Ni at the (11-21)[1-100] symmetric tilt grain boundary in hcp Ru, substituting on the most compressed Ru site, one solute atom per 0.84 nm² by r2SCAN (remark: this method missed its lab check) → energy of the segregated solute minus that of the solute on a substitutional site in bulk Ru -0.15 eV
amorphous 1:1:2 indium-gallium-zinc oxide, O atom (of a hydroxyl; neighbours Zn at 2.05 Å (which has 5 O), In at 2.24 Å (6 O), Zn at 2.24 Å (4 O); H at 0.972 Å; 0.97 Å from the defect) at interstitial H (charge -1; as a hydroxyl; nearest metals Zn at 2.5 Å, In at 2.6 Å, Zn at 2.6 Å, Zn at 2.9 Å and Zn at 3.0 Å) by r2SCAN (remark: such values missed their lab check; a learned potential made the glass; it may ionize in a larger cell; metals trap two of the electrons, and in HSE06 such forms are almost never as stable as charge +1; includes a lasting rearrangement of the glass) → ¹⁷O quadrupolar coupling constant C_Q -5.83 MHz, EFG asymmetry parameter η 0.18
Si vacancy near the heterointerface of Si0.75Ge0.25 coherently grown on Si(001), 4.8 Å into the Si from interface 1, at a site bonded to 4 Si by r2SCAN (remark: one site in one model; the same calculation in HSE06 missed its lab check) → thermodynamic charge transition level ε(0/-1) referenced to the Si0.75Ge0.25 valence band maximum 0.28 eV, thermodynamic charge transition level ε(-1/-2) referenced to the Si0.75Ge0.25 valence band maximum 0.41 eV
sapphire (alumina), Ir in an interstitial position (Ir_i), net spin 1 μB at charge +2 and 0 μB at charge +1 by r2SCAN + one-dimensional multiphonon theory with HSE06 coupling (remark: other routes probably dominate; depends on where the coupling is taken; such values missed their lab check badly, and real capture can be far faster) → direct MPE electron capture cross section at 300 K (initial charge +2) 2e-17 cm²
gaseous CoH2Cl⁺, rearranged, cation of: chlorodihydridocobalt by ωB97M-V//ωB97X-D3(BJ) → spin degeneracy of the electronic ground state 4
amorphous 1:3:6 indium-gallium-zinc oxide, O atom (bonded to 1 Ga and 3 Zn at 1.90 to 2.10 Å), defect-free, quenched sample 4 by LAK on r2SCAN geometries (remark: such values missed their lab check; a learned potential made the glass) → ¹⁷O quadrupolar coupling constant C_Q 2.86 MHz
gaseous Mo(CO)2, name: dicarbonylmolybdenum by ωB97M-V//ωB97X-D3(BJ) (remark: a ground state's spin is unsure) → ΔE_relax (cation, neutral geometry → cation geometry) -0.61 eV, ΔE for anion relaxation from the neutral equilibrium structure -0.11 eV
Si(100)-(2×1):H with one H per dimer atom, reaction Si-H* + MoCl5 → Si-MoCl4* + HCl at a full inhibitor layer of butylphosphonic acid (bound by BuPO3H2 + H* → PC4H10O3* + H2; 5.1 per nm²), 1.18 nm² cell, gas at 10 Pa by transition-state theory on HSE06-D3(BJ)//r2SCAN+rVV10 (remark: not checked against measurements; a surface atom is drawn up, over an unknown barrier; from a constrained structure, not a true saddle; its electronic state is in doubt; other bonds change too; the final products' energy is unknown; with estimated vibrations) → common logarithm of the net per-site reaction rate in s⁻¹ at 250 °C, competition from other reactions ignored -31.8, common logarithm of the net per-site reaction rate in s⁻¹ at 400 °C, competition from other reactions ignored -24.8, common logarithm of the net per-site reaction rate in s⁻¹ at 550 °C, competition from other reactions ignored -20.2
solid-phase WSF4, chain structure, space group Pca21, 8 formula units per primitive cell by rev-vdW-DF2 → volumetric mass density 4.435 g/cm3, shortest cell axis length 5.348 angstrom, middle lattice constant 9.617 angstrom, largest lattice constant 16.997 angstrom, lowest optic mode frequency at the Brillouin-zone centre 12 1/cm
bare TiSi2 (C54) (001), reaction Ru(tmm)(CO)3 → Ru(CO)3* + tmm* (Ru(tmm)(CO)3 = tricarbonyl(trimethylenemethane)ruthenium) at a full inhibitor layer of butanethiol (bound by BuSH → C4H9S* + H*; 5.1 per nm²), less one molecule per cell,, 1.57 nm² cell, gas at 10 Pa by transition-state theory on r2SCAN+rVV10 (remark: not checked against measurements; from a constrained structure, not a true saddle; the slab has a lower form; with estimated vibrations) → log10 A (s⁻¹), reaction from the adsorbed state, 250 °C 11.4, common logarithm of the forward reaction rate coefficient (per second, from the adsorbed state) at 250 °C -25.4
reaction NH* + O* → OH* + N* on Ni/Si-terminated NiSi(111) by rev-vdW-DF2 (remark: this method missed its lab check; a much lower path may exist) → E_TS − E_IS, with the reactants adsorbed separately as the initial state 1.28 eV
a Si dangling bond (backed by three Si) near the interface of HfSiO4 on Si(001), 0.5 Å into the Si from interface 2, the lower (001) face of Si against HfSiO4, total charge 0, reaction: Si-H → bare Si + H in a nearby bond by HISS + transition-state theory with a kT/h prefactor (remark: one path at one site in one model; the same calculation in HSE06 missed its lab check) → decadic logarithm of the forward rate constant in 1/s, corrected for zero-point energy, at 125 °C -21.7, decadic logarithm of the forward rate constant in 1/s, corrected for zero-point energy, at 400 °C -7.3, log10 k_r (s⁻¹, ZPE-corrected, T = 125 °C) 4.8, log10 k_r (s⁻¹, ZPE-corrected, T = 400 °C) 8.4
orthorhombic intermetallic Al2Ti [Cmmm], Ti vacancy (V_Ti), with the a axis shorter than b by PBEsol + dilute-defect thermodynamics with r2SCAN vibrations (remark: the same calculation in r2SCAN missed its lab check on diffusion in compounds) → log₁₀ of the thermal-equilibrium defect concentration per lattice site at 400 °C at exact stoichiometry -10.5, log10 c_eq (per lattice site) at 400 °C, Al-rich by 0.2 at.% -6.9, log10 c_eq (per lattice site) at 400 °C, Ti-rich by 0.2 at.% -14.2
RuCl(CO)* → RuCl* + CO* on C-precovered, Al-terminated RuAl(100) (5.6 C/nm²), 1.07 nm² cell by optB88-vdW//rev-vdW-DF2 (remark: the same calculation in rev-vdW-DF2 missed its lab check on clean surfaces' barriers; the surface itself rearranges; the layer rearranges into a higher form than its reference, and a lower one may exist; the barrier may be too high, as the path starts above the reactants' lowest state; the barrier may be too low, as DFT didn't follow the whole path) → forward activation barrier from the adsorbed reactant 1.50 eV, reverse activation energy relative to the separately adsorbed products 1.22 eV
perovskite superlattice with SrTiO3 and BaTiO3 layered parallel to the (110) plane, 1 and 3 cation planes in turn, stress-free, space group Pm, pseudocubic axes a ≤ b by PBEsol on r2SCAN+rVV10 geometries (remark: not checked against measurements) → average barium Born charge along a 2.78 e, mean Born effective charge Z*_bb of Ba 2.78 e, site-averaged BEC of Ba along c 2.78 e, average strontium Born charge along a 2.62 e, mean Born effective charge Z*_bb of Sr 2.62 e, site-averaged BEC of Sr along c 2.57 e
antipolar orthorhombic (Pbca) HfO2 with Ba on 3.12% of the cation sites and compensating vacancies on 1.56% of the O sites, clamped to the polar phase's (111) plane at +2% biaxial strain, in its own lowest orientation, one quasi-random Hf31BaO63 cell by HSE06 on r2SCAN+rVV10 geometries (remark: not checked against measurements) → computed energy band gap (counting any defect levels) 5.77 eV
amorphous 2:1:3 indium-gallium-zinc oxide, O atom (bonded to 3 In and 1 Zn; 3.18 Å from the defect) at interstitial H (charge -1; as H on metal; nearest metals Zn at 1.6 Å, Zn at 1.9 Å, Zn at 2.1 Å, Zn at 2.3 Å and Zn at 3.0 Å) by LAK on r2SCAN geometries (remark: such values missed their lab check; a learned potential made the glass; usually not the lowest form at this charge) → ¹⁷O quadrupolar coupling constant C_Q 3.19 MHz
antipolar orthorhombic Pbca HfO2 with a tin cation fraction of 37.5%, stress-free, one quasi-random Hf20Sn12O64 cell by HSE06 on r2SCAN+rVV10 geometries (remark: not checked against measurements; the monoclinic phase is strongly distorted) → total energy relative to monoclinic 103.3 meV per formula unit
4H-silicon carbide [P63mc], Ni-for-Si substitution (Ni_Si), 4H polytype, charge -1, spin 3/2, on the hexagonal site of Si, about C3v symmetry, nucleus: C with 4 Si at 1.87 to 1.90 Å, 4.76 Å from the atom with the most spin, mean of 6 alike by PBEsol on HSE06 geometries → isotropic ¹³C hyperfine coupling constant 3.55 MHz, dipolar ¹³C hyperfine coupling constant T (A∥ = a_iso + 2T) 1.05 MHz, net spin within the atom's Voronoi cell 0.026 electrons
clean 2×1 surface of pseudomorphic Si0.5Ge0.5(001) with the Si in-plane lattice parameter (in-plane strain −2.0%), reaction Si2H6(g) → Si2H5* + H* (dissociative adsorption) at the two atoms of one dimer (bare Si and bare Si), 2.36 nm² cell by transition-state theory on rev-vdW-DF2//r2SCAN+rVV10 (remark: r2SCAN+rVV10 missed its lab check on barriers; one random arrangement of the alloy) → log10 of the surface reaction rate constant in s⁻¹, starting from the adsorbed state, at 800 °C 10.7, log10 of the surface reaction rate constant in s⁻¹, starting from the adsorbed state, at 1000 °C 10.9
aluminum nitride (AlN), defect pair of a B-for-Al substitution and a Mg-for-Al substitution (B_Al–Mg_Al), in its lowest form at each charge by r2SCAN (remark: not checked against measurements) → algebraically smallest eigenvalue of P_ij, the elastic dipole tensor, in the 0 charge state (positive if the crystal expands) -2.9 eV, P_2 (q = 0), elastic dipole tensor eigenvalue with P_1 ≤ P_2 ≤ P_3 (positive for expansion) -2.6 eV, elastic dipole tensor, max. principal value (q = 0, > 0 for expansion) 7.3 eV
SiF3N(CH3)2* dissociation to N(CH3)2* + SiF3* on NbSi2(10-12)-Si by RPBE//rev-vdW-DF2 (remark: not checked against measurements) → Δ_rE for separately adsorbed species -0.48 eV
•Si≡N3 defect near the interface of Si3N4 on polar-face Al0.25Ga0.75N, 5.1 Å into the amorphous Si3N4 from interface 2, the N face, (000-1), of Al0.25Ga0.75N against Si3N4, total charge 0, reaction: Si-H + H′2 → Si-H′ + HH′ by RPBE (remark: one path at one site in one model; not checked against measurements) → initial-state energy relative to the isolated neutral passivated site and gas-phase H2 0.84 eV, transition-state energy E_TS referenced to the isolated neutral passivated dangling bond and H2(g) 2.98 eV
amorphous 2:1:2 indium-gallium-zinc oxide, Ga atom (neighbours O at 1.84, 1.85 and 1.89 Å; nearest metal Zn at 3.09 Å; 1.8 Å from the defect) with the most spin in its sphere at an O vacancy (charge +1; the missing O was bonded to 2 In, 1 Ga and 1 Zn; nearest metals Ga at 1.8 Å, Zn at 1.9 Å, In at 2.7 Å, In at 2.7 Å and Zn at 3.3 Å) by LAK on r2SCAN geometries (remark: not checked against measurements; a learned potential made the glass; the isotropic part lacks core polarization; this form is never the stable one in HSE06) → ⁶⁹Ga isotropic HFC constant 920 MHz, ⁶⁹Ga principal hyperfine coupling (smallest in magnitude) 869 MHz, gallium-69 principal hyperfine parameter A of intermediate magnitude 869 MHz, principal ⁶⁹Ga HFCC (largest in magnitude) 1021 MHz